PBE run on Sn2AsI [R-3m] finished: electronic DOS in a window of about ±0.2 eV centered on the Fermi energy = 0.124 states/eV per atom
PBE run on WGeSi [I4mm], (100)-oriented surface, 8.1 Å slab finished: electronic DOS in a window of about ±0.2 eV centered on the Fermi energy = 0.551 states/eV per atom
PBE+rVV10L run on GeSiCSn [P3m1] finished: electronic DOS in a window of about ±0.2 eV centered on the Fermi energy = 0.070 states/eV per atom
rev-vdW-DF2 run on WMo2 [Fmmm], (010) surface, 6.7 Å film finished: electronic DOS in a window of about ±0.2 eV centered on the Fermi energy = 0.903 states/eV per atom
PBE run on rutile WO2 [P42/mnm], (001)-oriented surface, 5.3 Å slab finished: electronic DOS in a window of about ±0.2 eV centered on the Fermi energy = 0.172 states/eV per atom
PBE run on TiGeSi [C2/c], (001)-oriented surface, 6.5 Å slab finished: electronic DOS in a window of about ±0.2 eV centered on the Fermi energy = 0.995 states/eV per atom
PBEsol run on Bi2Te3-type In2Te3 [R-3m], (11-20) surface, 8.6 Å film finished: electronic DOS in a window of about ±0.2 eV centered on the Fermi energy = 0.198 states/eV per atom
PBE run on alpha-MoSi2 [I4/mmm], (110) surface, 9.1 Å film finished: electronic DOS in a window of about ±0.2 eV centered on the Fermi energy = 0.446 states/eV per atom
WC run on rutile VO2 finished: electronic DOS in a window of about ±0.2 eV centered on the Fermi energy = 0.512 states/eV per atom, spin polarization around the Fermi energy = 92.28 %, maximum spin magnetic moment on a single atom = 1.005 μB
LDA run on CoPd [R-3m], (11-20)-oriented surface, 6.7 Å slab finished: electronic DOS in a window of about ±0.2 eV centered on the Fermi energy = 1.384 states/eV per atom, spin polarization around the Fermi energy = -74.81 %, maximum spin magnetic moment on a single atom = 2.006 μB
PBE run on Hf2CSi [Pmn21] finished: electronic DOS in a window of about ±0.2 eV centered on the Fermi energy = 0.441 states/eV per atom
PBE run on In2BiTe3 [P-3m1] (remark: doubtful) finished: electronic DOS in a window of about ±0.2 eV centered on the Fermi energy = 0.406 states/eV per atom
PBEsol run on CoAl [R-3m], (11-20)-oriented surface, 5.4 Å slab finished: electronic DOS in a window of about ±0.2 eV centered on the Fermi energy = 1.006 states/eV per atom, spin polarization around the Fermi energy = -50.25 %, maximum spin magnetic moment on a single atom = 1.035 μB
PBEsol run on ZrTaC2 [R-3m], (10-10)-oriented surface, 3.7 Å slab finished: electronic DOS in a window of about ±0.2 eV centered on the Fermi energy = 0.354 states/eV per atom
PBEsol run on Ti2ZrCN2 [P3m1] finished: electronic DOS in a window of about ±0.2 eV centered on the Fermi energy = 0.370 states/eV per atom
PW91 run on BaAu2PbO4 [C2/m], (010) surface, 9.5 Å film (remark: doubtful) finished: electronic DOS in a window of about ±0.2 eV centered on the Fermi energy = 0.402 states/eV per atom
LDA run on YCI [C2/m], 2D sheet, layer count 1 finished: electronic DOS in a window of about ±0.2 eV centered on the Fermi energy = 0.299 states/eV per atom
PBEsol run on CuO, (101)-oriented film, around 8 angstroms thick, outermost oxygen swapped out for sulfur finished: electronic DOS in a window of about ±0.2 eV centered on the Fermi energy = 0.457 states/eV per atom, spin polarization around the Fermi energy = 3.38 %, maximum spin magnetic moment on a single atom = 0.291 μB
PBEsol run on TiCoNiSi2 [I-4m2], (100) surface, 3.6 Å film finished: electronic DOS in a window of about ±0.2 eV centered on the Fermi energy = 0.800 states/eV per atom
PBEsol run on Ti4CN3 [C2/m], (010) surface, 4.5 Å film (remark: doubtful) finished: electronic DOS in a window of about ±0.2 eV centered on the Fermi energy = 0.395 states/eV per atom
PBEsol run on CoNi [R-3m], (10-10)-oriented surface, 4.9 Å slab finished: electronic DOS in a window of about ±0.2 eV centered on the Fermi energy = 1.394 states/eV per atom, spin polarization around the Fermi energy = -76.87 %, maximum spin magnetic moment on a single atom = 1.830 μB
LDA run on La3Sn7 [Cmmm] finished: electronic DOS in a window of about ±0.2 eV centered on the Fermi energy = 0.519 states/eV per atom
optB88-vdW run on ScNbGa2, (110) film, about 8 Å thick, with Ta for the outermost Nb finished: electronic DOS in a window of about ±0.2 eV centered on the Fermi energy = 0.756 states/eV per atom
RPBE run on SnCu, (10-10)-oriented film, around 7 angstroms thick, outermost tin swapped out for tantalum finished: electronic DOS in a window of about ±0.2 eV centered on the Fermi energy = 1.107 states/eV per atom